Simulation summary

When trigonal NbWMo (P3m1, trigonal) (P = 16 GPa) is calculated with DFT (LDA) (remark: doubtful: it includes the strain energy of another functional's geometry), the enthalpy relative to the C2/m structure is -6.72 meV/atom.